At the r²SCAN level, Zr₅N₂ (C2/c, monoclinic) shows a heat of formation of -1.17 eV atom⁻¹.
According to r2SCAN+U, Cu₆CaO₈ (Fm3̄m, cubic) has a heat of formation of -1.02 eV atom⁻¹.